DFT results

According to GGA-PBEsol, ScGaN2(11-20) surface [P3m1] (film thickness 8.5 Å) (remark: doubtful: it includes the strain energy of another functional's geometry) has a surface energy per unit area of 1.50 J/m2.